* hydroxylated α-cristobalite SiO₂(101) (single silanols, 4.9 OH/nm²), reaction O-Ta(NtBu)(NMe2)2* + NH3 → O-Ta(NtBu)(NH2)(NMe2)* + HNMe2 (co-reactant's ligand exchange; following O-H* + Ta(NtBu)(NMe2)3 → O-Ta(NtBu)(NMe2)2* + HNMe2; the grafted Ta is bonded to one O of the surface), in-plane supercell area of 1.63 nm²: r2SCAN+rVV10 newly formed Ta–N bond distance in the final state 1.98 Å